Simulation summary

crystal, symmetry, system, method, calculated band-gap energy [eV]
orthorhombic ordered AlP0.6As0.4, Imm2, at a pressure of 1 GPa, GW (G0W0 from r²SCAN), 2.10
tetragonal CdMg2S5Zn2, I-4m2, "+3% equibiaxial strain in (001), other strain components zero", HSE06, 3.13
tetragonal Cu2S4SnZn, I-4, +1% [001] uniaxial strain, r2SCAN, 0.48
CdCuOS, P4/nmm, +1.5% biaxial strain in the (100) plane, r2SCAN, 0.00